Computed values

According to PBEsol, magnesium germanium nitride in P21/c, No. 14 has an average electron effective mass of 0.24 m₀. At the PBEsol level, Na2TeO4 in Fddd shows an average electron effective mass of 0.51 m₀. According to r²SCAN+SOC, Ba2HfPbO6 in P4/mmm, No. 123 (+2.4% uniaxial strain parallel to [001]) has an average electron effective mass of 0.20 m₀. At the PBEsol level, HfSi3O8 in C2, No. 5 (in the GeSi3O8 lattice) shows an average electron effective mass of 0.55 m₀. According to r2SCAN, calcium zirconium trioxide in Cm, No. 8 (-2.4% biaxial (010) strain at constant perpendicular cell length) has an average electron effective mass of 1.20 m₀. At the r2SCAN level, YIn2N3 in C2/c, No. 15 shows an average electron effective mass of 0.16 m₀. According to PBE, HfSnGeSi3N8 in Pm (at 1.5 GPa) has an average electron effective mass of 0.39 m₀. According to PBE, Na2HfWO6 in C2 (remark: doubtful) has an average electron effective mass of 3.14 m₀. According to GLLB-SC, cubic strontium tin oxide in Pm-3m, No. 221 has an average electron effective mass of 0.24 m₀. At the RPBE level, Ba4GaTaO8 in C2/m, No. 12 (remark: doubtful) shows an average electron effective mass of 1.40 m₀. According to revTPSS, Hg3Zn2S3Se2 in R3m, No. 160 (remark: doubtful: the gap is so narrow that the bands may be inverted) has an average electron effective mass of 0.03 m₀. At the LDA level, ZrTi2O6 in C2, No. 5 shows an average electron effective mass of 1.20 m₀. At the TASK level, Ba2TiPbO6 in Fm-3m shows an average electron effective mass of 0.36 m₀. According to PBE+D4, NaLiSe2 in P63/mmc, No. 194 has an average electron effective mass of 0.29 m₀. According to LDA+U, titanium orthosilicate in P63mc, No. 186 has an average electron effective mass of 3.25 m₀. According to PBE, Y2ScInN4 in I-4m2, No. 119 has an average electron effective mass of 0.32 m₀. At the PW91 level, a sheet of GaS shows an average electron effective mass of 0.22 m₀. According to r2SCAN, TiSiC2 in P3m1 (remark: doubtful) has an average electron effective mass of 0.93 m₀. At the LDA level, NBT in P4mm, No. 99 (+1.5% biaxial (001) strain at constant perpendicular cell length) (remark: doubtful) shows an average electron effective mass of 0.82 m₀. At the optB88-vdW level, W4SeS7 in Cm, No. 8 (-3% biaxial (100) strain at constant perpendicular cell length) (remark: doubtful) shows an average electron effective mass of 0.45 m₀. At the r2SCAN level, Pb5STe4 in I4/mmm (+2% biaxial strain in the (001) plane, other dimensions held) shows an average electron effective mass of 0.24 m₀. According to PBEsol, W2MoO9 in Cmmm, No. 65 (+2% biaxial (001) strain at constant perpendicular cell length) (remark: doubtful: the gap is so narrow that the bands may be inverted) has an average electron effective mass of 0.23 m₀. At the PBE+U level, SrAl2HfO6 in Imm2, No. 44 shows an average electron effective mass of 1.20 m₀. According to PBEsol, FePI in Pmn21 has an average electron effective mass of 1.49 m₀. According to optB86b-vdW, MgCd2SnO4 in Amm2 (+1% uniaxial strain along [010]) has an average electron effective mass of 0.36 m₀. According to PBE+D4, CsNa3S2 in C2/m, No. 12 has an average electron effective mass of 0.31 m₀. According to PBE, SnSiO4 in Pmn21, No. 31 (under biaxial strain of +0.5% in the (001) plane) has an average electron effective mass of 0.28 m₀. According to PBE, BaSrMoWO8 in I-4, No. 82 (in the BaCaMoWO8 lattice) has an average electron effective mass of 2.22 m₀. According to PBE, a two-dimensional (2D) nanosheet of Cd2PI has an average electron effective mass of 0.12 m₀. According to PBE, Cs2PbSnI6 in Pmc21 (+0.75% biaxial strain in the (001) plane) has an average electron effective mass of 0.51 m₀. According to PBEsol, monoclinic potassium hexabromostannate(IV) (under biaxial strain of -1.5% in the (001) plane) has an average electron effective mass of 0.54 m₀. According to r²SCAN+rVV10, Ba2ZrPbO6 in Fm-3m, No. 225 (under biaxial strain of -1.5% in the (111) plane) has an average electron effective mass of 0.38 m₀.